{"formula": "elemental silver", "sg": "Fm-3m, no. 225", "case": "dissolved Li", "xc": "r²SCAN", "remark": "this method missed its lab check on differences between solutes", "Q_vac (equilibrium, from the most stable site) [eV]": 1.45}
{"formula": "Ir", "sg": "Fm-3m", "case": "dissolved Cd", "xc": "r²SCAN", "remark": "this method missed its lab check on differences between solutes", "Q_vac (equilibrium, from the most stable site) [eV]": 3.96}